At the r2SCAN+D3(BJ) level, rhombohedral SnP (tin monophosphide) (R3̄m, #166) shows an a-axis length of 3.920 Å, a unit-cell edge length c of 24.12 Å, a volumetric mass density of 4.647 g/cm^3, an average nearest-neighbor distance ⟨d_NN⟩ of 2.531 Å and a Sn–neighbour distance averaged over the 4 closest atoms of 2.609 Å. Measurements on SnP (GeP type, tetragonal, I4mm) find a density of 5.68 g/cm³ (high-pressure phase quenched to ambient, powder X-ray diffraction).
At the DFT-r2SCAN level, Bi on the Po site in tetragonal K₅CoPoO₂ (P4/mmm, #123) (on 1 of 4 sublattice sites) shows an a-axis length of 5.475 Å, a unit-cell edge length c of 8.953 Å, a mean distance between the dopant and its 12 nearest neighbours of 3.678 Å and a volumetric strain based on volume per atom of 1.487 %.
At the DFT-HSE06 level, Ti on the Ge site in tetragonal Mg₂GeO₄ (magnesium orthogermanate) (I4₁/amd, #141) (on 1 of 4 sublattice sites) shows an a-axis length of 5.851 Å, a unit-cell edge length c of 8.276 Å, a mean distance between the dopant and its 4 nearest neighbours of 1.828 Å and a volumetric strain based on volume per atom of 1.224 %.
At the DFT-r2SCAN level, Hf4ZrCo5 (P4/mmm) shows an a-axis length of 3.176 Å, a unit-cell edge length c of 15.91 Å, a volumetric mass density of 11.38 g/cm^3, an average nearest-neighbor distance ⟨d_NN⟩ of 2.745 Å and a minimum interatomic distance of 2.735 Å.
At the DFT-r2SCAN level, Cd on the La site in double perovskite MgLa₂GeO₆ (on 1 of 6 sublattice sites) shows an a-axis length of 5.501 Å, a unit-cell edge length c of 13.33 Å, a mean distance between the dopant and its 3 nearest neighbours of 2.263 Å and a volumetric strain based on volume per atom of -0.750 %.
At the DFT-r2SCAN level, Ti on the Sn site in stannite copper cadmium tin selenide (I4̄2m, #121) (on 1 of 4 sublattice sites) shows an a-axis length of 5.835 Å, a unit-cell edge length c of 11.38 Å, a mean distance between the dopant and its 4 nearest neighbours of 2.428 Å and a volumetric strain based on volume per atom of -1.393 %.
At the r2SCAN+D3(BJ) level, Ti on the Bi site in hexagonal Bi₂Ge₃O₉ (P6₃/m, #176) (on 1 of 4 sublattice sites) shows an a-axis length of 6.879 Å, a unit-cell edge length c of 9.867 Å, a mean distance between the dopant and its 3 nearest neighbours of 1.897 Å and a volumetric strain based on volume per atom of -2.117 %.
At the DFT-r2SCAN level, orthorhombic Ca₄NBiSe (Cmcm, #63) shows an a-axis length of 6.700 Å, a b-axis length of 15.67 Å and a unit-cell edge length c of 6.725 Å.
At the DFT-HSE06 level, Se on the O site (site 5 of 5) in y-yttrium pyrosilicate (on 1 of 28 sublattice sites) shows an a-axis length of 5.076 Å, a b-axis length of 8.184 Å, a unit-cell edge length c of 7.388 Å, a mean shortest interatomic distance from the doping site of 2.170 Å and a volumetric strain based on volume per atom of 2.969 %.
At the DFT-r2SCAN level, Br on a lattice site in α-germanium (on 1 of 54 sublattice sites) shows an a-axis length of 5.714 Å, a mean distance between the dopant and its 4 nearest neighbours of 2.779 Å and a volumetric strain based on volume per atom of 2.128 %.
According to DFT-r2SCAN, Br on the Te site in tetragonal Y₅Te (P4/mmm, #123) (on 1 of 4 sublattice sites) has an a-axis length of 3.805 Å, a unit-cell edge length c of 12.89 Å, a mean distance between the dopant and its 8 nearest neighbours of 3.261 Å and a volumetric strain based on volume per atom of 0.483 %.
At the DFT-r2SCAN level, tetragonal PtAu₂Zn (P4/mmm, #123) shows an a-axis length of 3.962 Å and a unit-cell edge length c of 4.049 Å.